{"compound": "F-terminated Si(111) with one F per top-layer Si atom", "system": "etch step ClF(g) → Cl (on the site's own Si) + F (on the site's own Si), with the surface's Si-Si (the named bond) and Si-F parted, and Si-F formed (the first reaction of ClF near the Si-Si back bond of (*Si)3SiF), cell area 1.15 nm²", "method": "rev-vdW-DF2//r²SCAN+rVV10", "remark": "r2SCAN+rVV10 missed its lab check on barriers; another bond may react more easily", "E_a from the adsorbed state [eV]": 0.36, "TS energy relative to separated reactants [eV]": 0.25, "transition-state energy relative to the final state, E_TS − E_FS [eV]": 3.87, "overall activation energy, taken as the largest climb from any state to a later one [eV]": 0.36}
{"compound": "fluorinated α-Al2O3(0001), with 10.2 F per nm²", "system": "ligand transfer F* + GeCl4 → Cl* + GeFCl3, which hands Cl to a top Al atom (originally bonded to 2 O and 2 F), 1.37 nm² cell", "method": "RPBE//r²SCAN+rVV10", "remark": "r2SCAN+rVV10 missed its lab check on barriers; the starting site has a lower form", "E_a from the adsorbed state [eV]": 0.44, "TS energy relative to separated reactants [eV]": 0.99, "reverse barrier from the adsorbed products [eV]": 0.22}
{"compound": "β-phase Si₃N₄(0001) with 6.0 Si-H and 6.0 NH per square nanometre", "system": "etch step (*N)2(*NH)SiH + HF(g) + H2O(g) → (*N)(*NH)SiHF + *NH + H2O(g) (HF breaking the Si-N back bond (to *N), with H2O as the proton's relay), in-plane cell area of 1.50 nm²", "method": "RPBE//r²SCAN+rVV10", "remark": "r2SCAN+rVV10 missed its lab check on barriers", "E_a (from the adsorbed state) [eV]": 0.93, "barrier height relative to the separated reactants [eV]": 0.61, "reverse barrier from the adsorbed products [eV]": 0.10}
{"compound": "α-cristobalite SiO₂(101) with an F coverage of 4.9 nm⁻²", "system": "etch step (*O)SiF3 + Cl(g) → *O• + SiClF3(g) (Cl• breaking the last Si-O back bond, from the Si side; once the site has reacted with 2 HF), cell area 1.63 nm²", "method": "HSE06-D3(BJ)//r²SCAN+rVV10 with a ωB97M-V cluster correction", "remark": "r2SCAN+rVV10 missed its lab check on barriers; semilocal DFT tends to lower or remove radicals' barriers", "E_a from the adsorbed state [eV]": 1.77, "reverse barrier from the adsorbed products [eV]": 0.54, "max_(i<j) (E_j − E_i) along the reaction path, including desorption [eV]": 1.77}
{"compound": "OH/H-terminated Ge(100)-(2×1) (one of each per dimer, all OH on one side of the row)", "system": "etch step (*Ge)2(*GeH)Ge(OH) + HCl(g) → (*Ge)(*GeH)GeCl(OH) + *GeH (HCl breaking the Ge-Ge back bond), the Ge atom with initial neighbours O 1.80 Å, Ge 2.44 Å, Ge 2.45 Å, Ge 2.52 Å, cleaving its 2.45 Å bond, 1.28 nm² slab cell", "method": "rev-vdW-DF2//r²SCAN+rVV10", "remark": "r2SCAN+rVV10 missed its lab check on barriers; a higher saddle may lie on the way; a lower path may exist; a proton is already shared or passed in the adsorbed state; the saddle covers only a later part of the step", "E_a (from the adsorbed state) [eV]": 2.10}
{"compound": "amorphous H₁₂Si₁₀₈ (a-Si:H, 10 at.% H)", "system": "reaction Si-Si + CH3OH → Si-OCH3 + H-Si of one molecule with one Si-Si bond, for the bond with the lowest-energy transition state found", "method": "rev-vdW-DF2 on r²SCAN+rVV10 geometries", "remark": "barely checked against measurements; a learned potential made the glass; probably about 0.2 eV too low, to judge by coupled cluster on molecules; includes the molecule's move from another atom, where it may react more easily", "energy barrier relative to the most stable pre-reaction complex at the bond [eV]": 0.85}
{"compound": "hexagonal La₂O₃(0001) hydroxylated to 10.0 OH/nm²", "system": "reaction O-H* + O-ZrCl3* → (O)2ZrCl2* + HCl (later ligand exchange; following O-H* + ZrCl4 → O-ZrCl3* + HCl; the grafted Zr is bonded to one O and two OH of the surface), surface supercell of 1.20 nm²", "method": "ωB97M-V//r²SCAN+rVV10", "remark": "r2SCAN+rVV10 missed its lab check on barriers; a lower path may exist; may be largely strain; other bonds change too", "forward reaction barrier, E_a,fwd [eV]": 1.96, "E_b,rev from an intermediate state [eV]": 0.67}
{"compound": "amorphous GeO2", "system": "reaction Ge-O + CH3OH → Ge-OCH3 + H-O of one molecule with one Ge-O bond, at one 1.77 Å bond picked for a low transition state, with the attacked Ge bonded to 4 O, and the leaving O to 2 Ge at an angle of 124° to the bond", "method": "PBE0-D3(BJ) on r²SCAN+rVV10 geometries", "remark": "barely checked against measurements; a learned potential made the glass; other bonds change too; probably about 0.2 eV too low, to judge by coupled cluster on molecules; includes the molecule's move from another atom, where it may react more easily", "energy barrier relative to the most stable pre-reaction complex at the bond [eV]": 0.80}
{"compound": "GaP (001) (clean, 2x4 mixed-dimer reconstruction)", "system": "reaction Ga(C2H5)3(g) → Ga(C2H5)2* + C2H5* (dissociative adsorption; Ga(C2H5)2 goes to the P atom and C2H5 to the Ga atom) at the two atoms of one dimer (bare Ga and bare P), surface supercell of 2.36 nm²", "method": "ωB97M-V//r²SCAN+rVV10", "remark": "r2SCAN+rVV10 missed its lab check on barriers", "E_a from the adsorbed state [eV]": 0.54, "transition state energy with respect to the isolated reactants [eV]": -0.59, "reverse barrier height E_b,rev [eV]": 1.01, "overall reaction barrier, maximum energy rise from any state to a subsequent state [eV]": 0.54}
{"compound": "GaN(101̄0) surface with one NH₂ bonded to each topmost Ga atom and one H to each topmost N atom", "system": "reaction NH2* + H2O2 → OOH* + NH3 (surface group's replacement), simulation cell of area 0.99 nm²", "method": "RPBE//r²SCAN+rVV10", "remark": "not checked against measurements", "activation energy E_a measured from the adsorbed state [eV]": 1.00, "E_TS relative to the separated reactants [eV]": 0.75, "reverse energy barrier starting from an intermediate [eV]": 0.31}
{"compound": "hydroxylated (111) surface of bixbyite-type In₂O₃, bearing 3.4 bridging OH groups per square nanometre", "system": "reaction O-H* + SnCl4 → O-SnCl3* + HCl (first ligand exchange), surface supercell of 1.78 nm²", "method": "ωB97M-V//r²SCAN+rVV10", "remark": "r2SCAN+rVV10 missed its lab check on barriers; a lower path may exist", "E_a from the adsorbed state [eV]": 1.43, "transition state energy with respect to the isolated reactants [eV]": -0.50, "reverse barrier from the adsorbed products [eV]": 0.29, "ΔE‡_overall, largest rise from any state to a subsequent one, desorption step included [eV]": 1.51}
{"compound": "bare 4H-SiC(11-20)", "system": "etch step PF3(g) → F (on 1 Si) + PF2 (on 1 C) (PF3 breaking its P-F bond), 1.07 nm² cell", "method": "r²SCAN+rVV10", "remark": "not checked against measurements; no saddle was found; the barrier from the intact adsorbed state is unknown", "activation barrier relative to the initial state [eV]": 0.00}